{"formula": "the reaction Mo(CH2CHCH2)Cp(CO)2* + O* → Mo(cyclo[CCHCHCHCH])(CH2CHCH2)(CO)2* + OH* on Mo(321)", "xc": "harmonic transition-state theory on optB88-vdW//rev-vdW-DF2", "remark": "the same calculation in rev-vdW-DF2 missed its lab check on barriers; the barrier may be far too high, as the path may not begin at the reactant's lowest pose", "log10(kf/s⁻¹) at 200 °C, per site at unit coverages": -18.1, "log10(kf/s⁻¹) at 300 °C, per site at unit coverages": -12.6, "log10(kf/s⁻¹) at 400 °C, per site at unit coverages": -8.7, "lg(k_rev/s⁻¹) at 300 °C, site-normalised, unit coverages": -14.2}
{"formula": "V_O defect in the interface region of Si4O5N2 on Si(001)", "case": "4.7 Å into the amorphous Si4O5N2 from interface 1, total charge 0, reaction: among the atoms of Si-Si + a free H atom, a step that forms Si-H", "xc": "HISS", "remark": "one path at one site in one model; not checked against measurements", "energy of the final state relative to the neutral site alone and a free H atom [eV]": -3.33}
{"formula": "aqueous cleavage of the Si-O bond of Si(CH3)3-OSi(OH)3 (a cluster model of a silylated oxide or low-k film) by HCl", "case": "3 extra explicit H2O, [preassociated etchant] = 1 M, direct route, no adduct", "xc": "ωB97M-V/C-PCM//B3LYP-D4", "remark": "this method missed its lab check", "maximum Gibbs energy rise from the reactants or any minimum to a later transition state at 25 °C [kJ mol⁻¹]": 91.5, "log10 k (Eyring, per bond, k in s⁻¹, 25 °C, 1 M preassociated etchant)": -3.2}
{"formula": "cubic ordered ZnSe0.25S0.75", "sg": "P-43m", "case": "As substitutional on Se, atomically ordered alloy", "xc": "DFT-r2SCAN", "remark": "this charge state isn't settled", "arsenic Bader net charge at a total defect charge of +1 [e]": -0.42}